Computed values

Crystal	Space group	System	Functional	Result
Ti3VC2N2	R-3m	+0.8% uniaxial strain along [0001]	PBE	volume 9.6 Å³/atom
YSc2InN4	I4/mmm	+2.25% shear strain between [110] and [001]	PBEsol	energy relative to the unstrained cell 2.476 meV/atom; shear stress 2.842 GPa
NbRuN2	P-6	at 6 GPa	vdW-DF	density of states within about 0.4 eV of the Fermi level 0.608 states/eV per atom
ordered Sn$_{0.5}$Ge$_{0.5}$S	Pmn2$_{1}$, no. 31	-	rVV10	lattice constant a 3.896 Å; lattice constant b 11.12 Å; lattice constant c 4.445 Å; density 4.407 g/cm³; mean distance to the nearest neighbour 2.577 Å
Al$_{3}$PAs$_{2}$	P3m1, no. 156	biaxially strained by +0.5% in the (0001) plane	HSE06@PBE	calculated band gap 2.08 eV
ZrCrN$_{2}$	P-6m2, no. 187	-	PW91	mean Fermi velocity 1.717 10⁵ m/s
ordered Sc$_{0.5}$Ga$_{0.5}$N	P3m1, no. 156	biaxially strained by +1.5% in the (11-20) plane	PBEsol	lattice constant a 3.386 Å; lattice constant c 5.313 Å; density 4.555 g/cm³; mean distance to the nearest neighbour 1.992 Å; shortest distance from Ga to its first shell of neighbours 1.955 Å; longest distance from Ga to its first shell of neighbours 2.037 Å
Sr2SeSO2	Cc	-	PBEsol	shortest distance from S to its first shell of neighbours 1.707 Å; longest distance from S to its first shell of neighbours 1.712 Å